Simulation summary

palladium diselenide (001) deposited on BaCu$_2$O$_2$ (001) was studied in r2SCAN+rVV10, where its separation work equals 0.876 J/m², its shortest interfacial contact distance equals 2.39 Å and its interfacial dipole shift equals 1.39 eV.
Within r2SCAN+rVV10, SrBiO$_3$ (011) deposited on InGaN$_2$ (100) [wurtzite (11-20)] is found to have a separation work of 1.29 J/m², a shortest interfacial contact distance of 2.13 Å and an interfacial dipole shift of -1.31 eV.
Fm-3m CaF2(111) on Fm-3m Na2O(111) was studied in r2SCAN+rVV10, where its separation work equals 0.739 J/m², its shortest interfacial contact distance equals 2.53 Å and its interfacial dipole shift equals 1.68 eV.
Within r2SCAN+rVV10, barium orthostannate (001) deposited on titanium dioxide (100) [P4$_2$/mnm], fit 2 is found to have a separation work of 0.382 J/m², a shortest interfacial contact distance of 2.83 Å and an interfacial dipole shift of -1.51 eV.
Within r2SCAN+rVV10, Pbcn BiVO4(010) on Cmcm Ta3N5(110) is found to have a separation work of 1.09 J/m², a shortest interfacial contact distance of 1.96 Å and an interfacial dipole shift of 0.238 eV.
neodymium nitride (100) deposited on Si$_3$Ge (110) [diamond structure (100)] was studied in r2SCAN+rVV10, where its separation work equals 1.50 J/m², its shortest interfacial contact distance equals 1.75 Å and its interfacial dipole shift equals -2.36 eV.
sodium chloride (100) deposited on molybdenum diselenide (0001) was studied in r2SCAN+rVV10, where its separation work equals 0.239 J/m², its shortest interfacial contact distance equals 3.62 Å and its interfacial dipole shift equals -0.0780 eV.
Within r2SCAN+rVV10, silver indium sulfide (110) deposited on calcium zirconate (100) is found to have a separation work of 1.15 J/m², a shortest interfacial contact distance of 2.12 Å and an interfacial dipole shift of 0.753 eV.